the reaction N2H4* → NH2NH* + H* on Mo(321) precovered with 9.0 CO per nm², 1.11 nm² cell
functional: r2SCAN+rVV10//rev-vdW-DF2
remark: the same calculation in rev-vdW-DF2 missed its lab check on clean surfaces' barriers; the layer has a lower arrangement that the search missed; counts from the reactant's rearranged layer; the search may have missed a lower arrangement of the layer
transition-state energy relative to that on the clean surface, both referenced to the gas phase: 0.22 eV

the reaction Ru(dmpd)2* → Ru(dmpd)* + dmpd* on Ru(0001) precovered with 7.5 NH per nm², 1.59 nm² cell, dmpd: 2,4-dimethylpentadienyl
functional: optB88-vdW//rev-vdW-DF2
remark: the same calculation in rev-vdW-DF2 missed its lab check on clean surfaces' barriers; the layer has a lower arrangement that the search missed; the saddle has no imaginary mode on a rigid slab; the clean surface's value is doubtful; the clean surface was searched harder than the layer; the saddle is mainly another motion than the bond's breaking; it binds differently on the clean surface
transition-state energy relative to that on the clean surface, both referenced to the gas phase: 2.48 eV